DFT results

Compound  System  Method  Remark  Calculated centroid of the third-lowest majority-spin gap impurity band relative to E_VBM [eV]  Calculated bottom of the third-lowest majority-spin impurity band in the gap (above the valence band edge) [eV]  Calculated top of the third-lowest majority-spin impurity band in the gap (above the valence band edge) [eV]  Degree of filling of the third-lowest majority-spin impurity band in the band gap [%]  Share on V of the third-lowest majority-spin impurity band in the gap [%]  Share on V's neighbors of the third-lowest majority-spin impurity band in the gap [%]
4H-SiC:V (P63mc, [V] = 1.3×10²¹ cm⁻³, 2.78% of Si sites)  periodically repeated neutral dopants, k site coordinated by 4 C, r2SCAN lattice constants of the pristine host, site symmetry m, no SOC  LAK on r²SCAN geometries  not checked against measurements; another form is close in energy, and other methods may prefer it  2.81  2.68  3.10  0.0  57  10